First-principles data

Within r2SCAN, wurtzite-structure AlN containing 4.17 at.% calcium and 4.17 at.% silicon relative to total cations (unstressed, disorder represented by a single Al₄₄Ca₂Si₂N₄₈ quasirandom cell) (remark: the same calculation in r2SCAN+rVV10 missed its lab check) is found to have an optical permittivity perpendicular to c of 4.25 and an optical permittivity along c of 4.42.
YNi3Ga2 [P6/mmm] (r2SCAN structure) was studied in LAK, where its mean Fermi velocity equals 5.03 ×10⁵ m/s.